DFT results

| Crystal | Symmetry | System | Theory | Remark | Result |
|---|---|---|---|---|---|
| Ir | Fm-3m | in compression along [100], other stresses relaxed | r2SCAN | past the first instability in r2SCAN | transverse strain perpendicular to the loading direction and to [010] at 10% compressive strain 3.8 %; transverse strain perpendicular to the loading direction and to [010] at 12% compressive strain 5.0 %; transverse strain perpendicular to the loading direction and to [010] at 14% compressive strain 6.4 %; transverse strain perpendicular to the loading direction and to [010] at 15% compressive strain 7.1 %; transverse strain perpendicular to the loading direction and to [010] at 16% compressive strain 8.1 % |
| amorphous SiO2 with 4.1 OH per nm² | - | reaction O-[C5H13O2Si]* + Hf(NEtMe)4 → O-Hf(NEtMe)3* + [C5H13O2Si]NEtMe (Hf(NEtMe)4 = tetrakis(ethylmethylamido)hafnium) at a full inhibitor layer of trimethoxy(propyl)silane (bound by Si(nPr)(OMe)3 + H* → SiC5H13O2* + CH4O; 2.8 per nm²), less one molecule per cell,, 1.45 nm² cell, gas at 10 Pa | transition-state theory on optB88-vdW//r2SCAN+rVV10 | not checked against measurements; crowded by its periodic images; one patch of a glass that a learned potential made; the slab has a lower form; with estimated vibrations | log10 of the surface reaction rate constant relative to the adsorbed state, k in s⁻¹, T = 250 °C -15.2 |
| β-Si3N4(0001) with 6.0 OH/nm² and 6.0 NH/nm² | - | reaction O-H* + Ru(EtCp)2 → O-Ru(EtCp)* + EtCpH (Ru(EtCp)2 = bis(ethylcyclopentadienyl)ruthenium) at a full inhibitor layer of (dimethylamino)trimethylsilane (bound by SiMe3(NMe2) + H* → SiC3H9* + C2H7N; 2.0 per nm²), less one molecule per cell,, 1.50 nm² cell | r2SCAN+rVV10 | not checked against measurements; from a constrained structure, not a true saddle; the slab has a lower form | apparent barrier (transition state vs. separated reactants) 0.23 eV; activation barrier relative to the adsorbed state 1.35 eV; transition-state destabilization by the inhibitor (positive if raised), inhibited minus uninhibited surface at their respective best sites -0.62 eV |
| Ru(0001) (clean surface) | - | N atom (in H3N2; bonded to 2 H and N, and to Ru of the surface) of the adsorbed product of the step N2H4 → NHNH2* + H* (N2H4 dissociates at a bond to H), coverage 0.99 per nm² | PBEsol ΔSCF on r2SCAN+rVV10 geometries | not checked against measurements; the product may have lower forms | ΔBE(N 1s) vs. N bonded to 2 H and N in N2H4(g) after adding Φ of the adsorbate-free surface -0.32 eV |
| non-crystalline InGaZnO4 formed by cooling at 3 kelvin per picosecond | - | O atom (neighbours Ga at 1.88 Å (which has 3 O), Ga at 1.89 Å (4 O), In at 2.16 Å (5 O); 2.55 Å from the defect) at interstitial H (charge -1; as H on metal; nearest metals Ga at 1.6 Å, In at 2.1 Å, Zn at 2.6 Å, Zn at 3.2 Å and Zn at 3.3 Å) | HSE06 on r2SCAN geometries | such values missed their lab check; a learned potential made the glass; usually not the lowest form at this charge; includes a lasting rearrangement of the glass | ¹⁷O quadrupole coupling constant (C_Q) 5.41 MHz; asymmetry parameter η of the electric field gradient tensor 0.58 |
| monoclinic ZrO2 | - | Ca substitutional on Zr, net spin 1 μB at charge -1 and 0 μB at charge -2 | HSE06 | one charge is never the lowest (negative U); the carrier changes its orbital on the way; the host also self-traps holes; from an extrapolated curve; such barriers missed their lab check, and real ones can be far lower | classical h⁺ capture barrier (CCD curve crossing, q_initial = -2) 0.02 eV; Marcus barrier for hole capture in charge state -2 0.03 eV |
| wurtzite AlN with 25% Zn and 25% Ge on the cation sublattice | - | stress-free, one quasi-random Al24Zn12Ge12N48 cell | r2SCAN | the same calculation in r2SCAN+rVV10 missed its lab check | ordinary component of the high-frequency dielectric tensor, E ⊥ c 4.95; electronic contribution-only relative permittivity ε∞,33, 3 ∥ c 5.14 |
| rock-salt MgO supercell with 4 of its 16 Mg atoms replaced by Be | - | one quasi-random cell, (001) film at -2% biaxial strain, space group P1, pseudocubic axes a ≤ b, single domain at 0 K and fixed strain | r2SCAN+rVV10 with PBEsol's Born charges and ε∞ | this method missed its lab check; r2SCAN+rVV10 misses the rise in permittivity seen in real (Be,Mg)O films | mean zero-frequency dielectric permittivity ε(0) 9.80; total (electronic + ionic) out-of-plane dielectric constant 11.8; static dielectric tensor component εaa 8.45; b-axis static dielectric constant 9.08; static permittivity εc 11.9 |
| clean Si(001)-2×1, with one Ge atom just under the site | - | reaction PH3(g) → PH2* + H* (dissociative adsorption) at the two atoms of one dimer (bare Si and bare Si), 2.36 nm² cell | RPBE//r2SCAN+rVV10 | r2SCAN+rVV10 missed its lab check on barriers | Ea from the adsorbed state 0.67 eV; apparent activation energy (TS relative to the separated reactants) -0.05 eV; barrier for the reverse reaction 1.70 eV |
| polar orthorhombic (Pca21) HfO2 with Y on 12.5% of the cation sites, Si on 6.25% of the cation sites and compensating vacancies on 3.12% of the O sites | - | stress-free, one quasi-random Hf26Y4Si2O62 cell | PBEsol | not checked against measurements; the polar phase is strongly distorted | a-axis lattice parameter 5.251 Å; lattice constant b 5.057 Å; c-axis lattice parameter 5.091 Å |
| hydroxylated m-HfO2(-111) (2.3 terminal OH nm⁻², 2.3 bridging OH nm⁻²) | - | reaction O-H* + SiH2(NEt2)2 → O-SiH2(NEt2)* + HNEt2 (first ligand exchange), 1.31 nm² cell | transition-state theory on rev-vdW-DF2//r2SCAN+rVV10 | r2SCAN+rVV10 missed its lab check on barriers; a barrierless path may exist; a higher saddle may lie on the way; a lower path may exist; the products lie above the transition state; the reference surface relaxed to a lower form | log k (base 10, s⁻¹) referenced to the adsorbed state, T = 100 °C 10.5; log k (base 10, s⁻¹) referenced to the adsorbed state, T = 200 °C 10.9; log k (base 10, s⁻¹) referenced to the adsorbed state, T = 300 °C 11.1; log k (base 10, s⁻¹) referenced to the adsorbed state, T = 400 °C 11.3 |
| HfZrO4 | Pc | vacancy of O, an ordered alloy, in its lowest form at each charge | DD-r2SCAN | not checked against measurements | trace of the relaxation volume tensor for q = +1, EF at the VBM -1.0 Å³; relaxation volume of the defect with charge +1, electron chemical potential at the CBM 1.1 Å³ |
| dissociation of adsorbed HI into adsorbed H and I on Co(0001) | - | - | RPBE//rev-vdW-DF2 | not checked against measurements | ΔE of reaction with adsorbates at infinite separation -1.99 eV |
| polar Pca2₁ phase of Hf0.5Zr0.5O2 with 3.12 cat.% Ca and compensating vacancies on 1.56% of O sites | - | (111) film at -1% biaxial strain, one quasi-random Zr16Hf15CaO63 cell, uniform polarization reversal with oxygen crossing the cation planes, through Pbcm | r2SCAN+rVV10 | - | mean anion displacement between the two polarization states, relative to the cations 0.683 Å; effective charge of an anion over its travel -2.01 e |
| elementary step Ta(NH)Br2(ad) → TaBr2(ad) + NH(ad) on ε-TaN(10-11) terminated by N atoms | - | - | optB88-vdW//rev-vdW-DF2 | the same calculation in rev-vdW-DF2 missed its lab check; the saddle has no imaginary mode on a rigid slab | forward activation barrier from the adsorbed reactant 1.05 eV |
| amorphous 10:1:1 indium-gallium-zinc oxide | - | O atom (bonded to 4 In; 2.98 Å from the defect) at an O vacancy (charge 0; the missing O was bonded to 3 In; nearest metals In at 1.7 Å, In at 2.1 Å, In at 2.1 Å, In at 3.1 Å and In at 3.6 Å) | HSE06 on r2SCAN geometries | such values missed their lab check; a learned potential made the glass | ¹⁷O quadrupole coupling constant (C_Q) -1.44 MHz |
| aqueous-phase reaction between HCl and Sn(OH)3(OGa(OH)2(H2O)) producing Ga(OH)3(H2O) and SnCl(OH)3 | - | undissociated molecules at 1 mol/L in pure water, no explicit solvent | PBE0-D3(BJ)/SMD//B3LYP-D4 | checked against only a few measurements | ΔrG(25 °C) -58.2 kJ/mol |
| NiH(tmeda)Cl adsorbed on Ni(111) | - | tmeda: tetramethylethylenediamine | optB88-vdW//rev-vdW-DF2 | the same calculation in rev-vdW-DF2 missed its lab check; some starts fell apart, so it may be short-lived | ΔEf (vs. Ni(s), CH4(g), NH3(g), HCl(g), H2(g)) 2.37 eV |
| the aqueous cleavage of the Si-Cl bond of Si(SiH3)3-Cl (a cluster model of silicon after a halogen's etch) by F⁻ | - | 3 further explicit waters, etchant at 1 mol/L, associative path | ωB97M-V/C-PCM//B3LYP-D4 | this method missed its lab check; no saddle was found, so a constrained structure stands in for it | Gibbs free energy of TS2 (Si–Cl bond cleavage) relative to the separated reactants at 25 °C -3.9 kJ/mol |
| amorphous 2:2:1 indium-gallium-zinc oxide | - | Zn atom (neighbours O at 1.92, 1.93 and 2.05 Å; H at 1.64 Å; nearest metal In at 3.03 Å; 1.64 Å from the defect) at interstitial H (charge -1; as H on metal; nearest metals Zn at 1.6 Å, In at 1.9 Å, In at 3.0 Å, Zn at 3.3 Å and Zn at 3.3 Å) | LAK on r2SCAN geometries | such values missed their lab check; a learned potential made the glass; usually not the lowest form at this charge; includes a lasting rearrangement of the glass | C_Q (e²qQ/h) of ⁶⁷Zn 15.8 MHz; asymmetry parameter η of the electric field gradient tensor 0.86 |
| aqueous-phase complexation of [SbCl4(H2O)]⁻ with Cl⁻ yielding [SbCl5]²⁻ and H2O | - | - | LC-ωPBE-D3(BJ)/SMD//B3LYP-D4 with no outer waters | the same calculation in ωB97M-V/SMD missed its lab check; the method's mean absolute error on like measurements is 8.8 log units | binding constant expressed as log10 K at 25 °C 2.8 |
| gas-phase reaction GaMe2(OMe) → GaMe2 + OMe | - | - | CCSD(T)//PBE0-D3(BJ) | not checked against measurements | enthalpy of bond dissociation at 298 K 408.4 kJ/mol |
| hydroxylated rutile SnO2(110), with 4.7 terminal OH and 4.7 bridging OH per nm² | - | butanethiol adsorbed, 1.29 nm² cell, gas at 10 Pa | transition-state theory on rev-vdW-DF2//r2SCAN+rVV10 | not checked against measurements; sensitive to the slab's thickness | log10(θ) at adsorption-desorption equilibrium for the intact molecule, 250 °C, reactions ignored -8.0 |
| perovskite (SrTiO3)_4 containing 3 substitutional Ba at Sr positions | - | lowest arrangement found, (110) film at +2% biaxial strain, space group Pm, pseudocubic axes a ≤ b | r2SCAN+rVV10 | not checked against measurements; for one orientation of the dopants | cell length a 4.000 Å; lattice parameter b 4.000 Å; c-axis lattice constant 4.058 Å; volume per formula unit 64.90 Å³; mean interoctahedral B–X–B bond angle 170.9 °; largest deviation of α, β or γ from 90° 1.7 ° |
| alpha-quartz GeO2 | P3121 | interstitial H next to interstitial H, in its lowest form at each charge | r2SCAN | the pair may not be bound; not checked against measurements | P_min (q = +2, EF at VBM), lowest principal value of the elastic dipole tensor Pij (P > 0 for expansion) -3.7 eV; middle of the three eigenvalues of the elastic dipole P, charge state q = +2, Fermi level pinned at the VBM, P > 0 for expansion -0.6 eV; largest principal value of the elastic dipole tensor in charge state +2 with the Fermi level at the VBM (positive for lattice expansion) 4.2 eV |
| aqueous equilibrium [Ce(HO2)(H2O)7]³⁺ ⇌ [Ce(O2)(H2O)6]²⁺ + H2O + H⁺ | - | ligand, in any protonation state: peroxide | LC-ωPBE-D3(BJ)/SMD//B3LYP-D4 with no outer waters and a literature proton hydration energy | the same calculation in ωB97M-V/SMD missed its lab check; the method's mean absolute error on like measurements is 4.1 log units; a structure keeps a stray imaginary mode | −log Ka at 25 °C -7.7 |
| the aqueous cleavage of the Ge-H bond of GeH(GeH3)(OH)-H (a cluster model of germanium) by HF2⁻ | - | 3 further explicit waters, etchant at 1 mol/L, direct path with no adduct | PBE0-D3(BJ)/SMD//B3LYP-D4 | this method missed its lab check; the change with temperature is unreliable; ωB97M-V's barriers for Ge and SiGe are far above those from measured etch rates | log10(k_Eyring/s⁻¹) per bond at 80 °C with 1 mol/L etchant -5.7 |
| supported Ru_6 cluster on bare ZrN(100) | - | lowest form found, unreacted with the surface | PBEsol | the same calculation in r2SCAN+rVV10 missed its lab check | per-atom dissociation energy of the supported cluster into isolated adatoms 0.79 eV; ΔE for detaching one adatom to infinite separation on the surface 0.64 eV; energy per metal atom referenced to the bulk phase of the metal 1.61 eV; mean adsorption energy per atom relative to free atoms (positive = exothermic) 6.15 eV; fragmentation energy into adsorbed clusters of 4 and 2 atoms 1.86 eV; fragmentation energy into adsorbed clusters of 3 and 3 atoms 1.46 eV |
| hydrogen interstitial defect in a-Sn-Zn-O, Sn/Zn = 1/1 | - | charge +1, as a hydroxyl whose O is bonded to Zn at 2.03 Å, Sn at 2.12 Å, with the next O 2.31 Å from H | r2SCAN | a learned potential made the glass; this method's wavenumbers just missed their lab check | calculated harmonic O-H stretch frequency 3691 cm^-1; length of the O–H bond 0.969 Å; net atomic charge of H from Bader analysis 0.57 e |
| amorphous indium-gallium oxide (1:1 In:Ga) | - | Ga atom (neighbours O at 1.82, 1.86, 1.92 and 1.93 Å; nearest metal Ga at 2.93 Å; 1.76 Å from the defect) at an O vacancy (charge +1; the missing O was bonded to 3 Ga; nearest metals Ga at 1.8 Å, Ga at 2.0 Å, Ga at 2.5 Å, In at 3.4 Å and Ga at 3.9 Å) | LAK on r2SCAN geometries | not checked against measurements; a learned potential made the glass; it may ionize in a larger cell; the isotropic part lacks core polarization; this form is never the stable one in HSE06 | isotropic hyperfine parameter for ⁶⁹Ga 66.0 MHz; smallest-magnitude principal value of the ⁶⁹Ga hyperfine tensor 59.0 MHz; intermediate-magnitude principal value of the ⁶⁹Ga hyperfine tensor 60.0 MHz; principal ⁶⁹Ga hyperfine coupling constant of largest magnitude 78.0 MHz |
| amorphous 2:1:2 indium-gallium-zinc oxide | - | O atom (bonded to 2 Ga and 1 Zn; 2.59 Å from the defect) at interstitial H (charge -1; as H on metal; nearest metals Zn at 1.6 Å, In at 2.1 Å, Zn at 2.5 Å, Ga at 2.5 Å and Zn at 3.2 Å) | r2SCAN | such values missed their lab check; a learned potential made the glass; usually not the lowest form at this charge; includes a lasting rearrangement of the glass | ¹⁷O quadrupole coupling constant (C_Q) 5.73 MHz; asymmetry parameter η of the electric field gradient tensor 0.42 |
| gaseous Mo(EtCp)(CO) | - | name: carbonyl(ethylcyclopentadienyl)molybdenum | PBE0-D3(BJ)//ωB97X-D3(BJ) | not checked against measurements; a ground state's spin is unsure | EA_adiab 0.76 eV; anion vertical detachment energy 0.85 eV |